Simulation summary

Crystal	Symmetry	Case	Functional	Remark	Result
hexagonal CoGaY(10-10) surface	P-62m	d_slab = 6.0 Å	DFT-r2SCAN	-	work function Φ 3.19 eV
tetragonal PtV2(1 1 0) surface	I4/mmm	d_slab = 9.3 Å	DFT-PBEsol	-	work function Φ 4.63 eV
monoclinic Mo2S5Se5W3	Cm	sheet, 1-layer	HISS	-	calculated energy band gap 2.11 eV
tetragonal CdGe2MgP4	I-4	substitutional Se impurity at the P site (Se_P), substituted fraction x = 1/16	DFT-r2SCAN	-	calculated widest band gap in the vicinity of the Fermi level 1.142 eV; calculated electronic gap between occupied and empty levels 0.000 eV
monoclinic Ba2CaS3SeSr	Pm	-	DFT-r2SCAN	doubtful	electron effective mass 0.44 m₀
Hf3Zr3GaBi2	P-62m	-	LAK	-	density of states N(E) averaged over approximately EF ± 0.4 eV 0.375 states/eV per atom
tetragonal NiRu4Y5(1 0 1) surface	P4/mmm	d_slab = 6.6 Å	MVS	-	calculated energy band gap 0.00 eV
tetragonal AgAl2Ni(1 1 0) surface	P4/mmm	d_slab = 10.2 Å	DFT-HSE06	-	calculated energy band gap 0.00 eV
monoclinic Ca2MgO6W(0 1 0) surface	P2_1/c	d_slab = 5.6 Å	DFT-r2SCAN	-	electron affinity χ 1.97 eV
orthorhombic C2WY(1 1 0) surface	Pnma	d_slab = 7.2 Å	WC	-	work function Φ 3.78 eV
Cr2Pd5Pt	I4/mmm	-	MACE-MPA-0 (machine-learned potential)	not the ground state	cell volume per atom 15.1 A^3/atom
L12 Fe3Ga	Pm-3m	substitutional Li impurity at the Fe site (Li_Fe), substituted fraction x = 1/24	DFT-PBEsol	-	density of states N(E) averaged over approximately EF ± 0.4 eV 0.671 states/eV per atom; degree of spin polarisation around EF -23.51 %; total spin moment per cell 52.01 Bohr magnetons; largest on-site spin moment 2.363 Bohr magnetons
Sr2CoPtO6	I4/m	-	DFT-PBEsol	-	single-crystal elastic constant C13 118.2 GPa; single-crystal elastic constant C33 138.0 GPa; single-crystal elastic constant C44 35.41 GPa; largest on-site spin moment 1.750 Bohr magnetons; isotropic Poisson ratio (VRH) 0.343; polycrystalline longitudinal sound velocity 5.357 km s⁻¹
monoclinic Ca2Fe2Ge2N	C2/m	substitutional O impurity at the N site (O_N), substituted fraction x = 1/4	DFT-HSE06	-	total spin moment per cell 26.43 Bohr magnetons; largest on-site spin moment 3.180 Bohr magnetons
monoclinic O2Y(0 1 0) surface	C2/m	d_slab = 5.6 Å	DFT (LDA)	doubtful: it includes the strain energy of another functional's geometry	specific surface energy 1.62 J/m²
La3P2	R-3m	(11-20) surface, 4.1 Å film	r2SCAN+SOC	-	density of states N(E) averaged over approximately EF ± 0.2 eV 1.157 states/eV per atom
orthorhombic LaPt	Cmcm	neutral antisite La on the Pt sublattice (La_Pt), simulation box of 24 atoms	DFT-r2SCAN	-	density of states N(E) averaged over approximately EF ± 0.4 eV 0.728 states/eV per atom
trigonal As2Na2Th	P-3m1	-	DFT-r2SCAN	-	cell volume per atom 26.4 A^3/atom
trigonal BiNa3(10-11) surface	P-3c1	d_slab = 10.3 Å	vdW-DF2	-	VBM depth below vacuum 3.67 eV
tetragonal AlGa2InSb4	P-42m	substitutional Ni impurity at the Ga site (Ni_Ga), substituted fraction x = 1/8	BEEF-vdW	doubtful: it includes the strain energy of another functional's geometry	substitution energy 1.26 eV
SrCu4Sn2	I4/mcm	(101) surface, 14.0 Å film	DFT-HSE06	-	work function Φ 3.85 eV
NbRuCoAl	P4mm	neutral Al-on-Nb antisite (next to 1 Al, 8 Co and 5 Nb), 48-atom cell, from the pure elements	MACE-MPA-0 (machine-learned potential)	not the ground state	formation enthalpy -1.25 eV
monoclinic O6Ti2U(0 1 0) surface	C2/m	d_slab = 5.6 Å	PBEsol+U+SOC	doubtful	density of states N(E) averaged over approximately EF ± 0.2 eV 0.286 states/eV per atom
rhombohedral As2BeK4	R-3m	neutral Be monovacancy (V_Be), simulation box of 49 atoms	DFT-r2SCAN	-	mean radial shift ⟨Δr⟩ of the defect's first neighbours (negative if inward) -0.729 angstrom; largest atomic shift in the host crystal 0.729 angstrom
tetragonal FeZn4Zr5	P4/mmm	-	r2SCAN+rVV10	-	net spin moment 0.04 μB/atom
Co3B2O6	Pnnm	Cu substituting for Co (site 1 of 2), 1 in 12	HISS	not the ground state	calculated widest band gap in the vicinity of the Fermi level 3.890 eV; calculated electronic gap between occupied and empty levels 3.890 eV; total spin moment per cell 34 Bohr magnetons; largest on-site spin moment 2.731 Bohr magnetons
HfAgGe2	P4/nmm	(100) surface, 9.6 Å film	DFT-r2SCAN	-	work function Φ 4.53 eV
K2CN2	C2/m	(100) surface, 10.9 Å film	DFT-PBEsol	-	specific surface energy 0.50 J/m²
tetragonal Ga2LaZr2	I4/mmm	neutral La interstitial (La_i), simulation box of 25 atoms	DFT-r2SCAN	-	density of states N(E) averaged over approximately EF ± 0.4 eV 0.871 states/eV per atom
La2PdAl6	P-3m1	(10-10) surface, 5.2 Å film	DFT-r2SCAN	-	work function Φ 2.60 eV
Zr3RhPd2Al3	P-62m	(10-10) surface, 6.2 Å film	DFT-PBEsol	doubtful	density of states N(E) averaged over approximately EF ± 0.2 eV 1.140 states/eV per atom
lautite (AsCuS)	-	substitutional P impurity at the As site (P_As), substituted fraction x = 1/16	DFT-r2SCAN	-	lattice parameter a 11.32 angstrom; b 3.759 angstrom; unit-cell parameter c 5.399 angstrom; mean distance between the dopant and its 4 nearest neighbours 2.298 angstrom; change in average atomic volume -0.631 %